Within r2SCAN+rVV10, MnInAlSe4 (space group I-4) is found to have a mean Bader charge (Mn) of 1.13 e, a mean Bader charge (In) of 1.15 e, a mean Bader charge (Al) of 2.22 e and a mean Bader charge (Se) of -1.12 e.

Within r2SCAN, Y2SiS5 (space group P2_1/c) is found to have a mean Bader charge (Y) of 2.06 e, a mean Bader charge (Si) of 2.72 e and a mean Bader charge (S) of -1.37 e.

Within r2SCAN, CaAuZnGa2 (space group Imm2) is found to have a mean Bader charge (Ca) of 1.44 e, a mean Bader charge (Au) of -1.26 e, a mean Bader charge (Zn) of 0.11 e and a mean Bader charge (Ga) of -0.15 e.

C32H24N2O2 (space group C2) was studied in r2SCAN+rVV10, where its mean Bader charge (C) equals 0.11 e, its mean Bader charge (H) equals 0.06 e, its mean Bader charge (O) equals -1.16 e and its mean Bader charge (N) equals -1.32 e.

Within r2SCAN, BaAu2Si (space group I-42d) is found to have a mean Bader charge (Ba) of 1.44 e, a mean Bader charge (Au) of -0.98 e and a mean Bader charge (Si) of 0.51 e.

Within r2SCAN+rVV10, 2H-NbS2 is found to have a mean Bader charge (Nb) of 1.83 e and a mean Bader charge (S) of -0.91 e.

Within r2SCAN+rVV10, La3Se5 (space group P6_3/mcm) is found to have a mean Bader charge (La) of 1.82 e and a mean Bader charge (Se) of -1.09 e.

Within r2SCAN, TaCoNiPt (space group Pmmm) is found to have a mean Bader charge (Ta) of 1.50 e, a mean Bader charge (Co) of -0.14 e, a mean Bader charge (Ni) of -0.20 e and a mean Bader charge (Pt) of -1.16 e.

Na2CaHgSb2 (space group Pmc21) was studied in r2SCAN+rVV10, where its mean Bader charge (Na) equals 0.81 e, its mean Bader charge (Ca) equals 1.42 e, its mean Bader charge (Hg) equals -0.41 e and its mean Bader charge (Sb) equals -1.31 e.

HfZr2NiRh2Al3 (space group Amm2) was studied in r2SCAN, where its mean Bader charge (Hf) equals 1.60 e, its mean Bader charge (Zr) equals 1.57 e, its mean Bader charge (Ni) equals -3.01 e, its mean Bader charge (Rh) equals -2.53 e and its mean Bader charge (Al) equals 1.11 e.

C8H4KNO2 (space group P21/c) was studied in r2SCAN+rVV10, where its mean Bader charge (K) equals 0.88 e, its mean Bader charge (C) equals 0.33 e, its mean Bader charge (O) equals -1.26 e, its mean Bader charge (N) equals -1.28 e and its mean Bader charge (H) equals 0.06 e.

Within r2SCAN, HfMnCu4 (space group F-43m) is found to have a mean Bader charge (Hf) of 1.56 e, a mean Bader charge (Mn) of 0.46 e and a mean Bader charge (Cu) of -0.50 e.